* diamond cubic Si, Ga on a lattice site adjacent to Ga on a lattice site, charge -1, spin 1/2, about D3d symmetry, nucleus: Si with 3 Si at 2.34 to 2.36 Å and 1 Ga at 2.38 Å, 2.38 Å from the atom with the most spin, mean of 6 alike: DD-PBE0 on HSE06 geometries (remark: the isotropic part lacks core polarization) A_iso(²⁹Si) -4.79 MHz, anisotropic ²⁹Si hyperfine constant b (A∥ = a + 2b) -2.88 MHz